Computed values

## Ni5AuSn6 (R-3)
PBEsol results
volume: 17.6 Å³ per atom

## AlCu$_2$Ag (P-6m2)
PBEsol results
volume: 13.7 Å³ per atom

## PtVHf$_2$ (Fm-3m)
WC results
volume: 17.3 Å³ per atom

## NiRuP (F-43m)
PBEsol results
volume: 12.6 Å³ per atom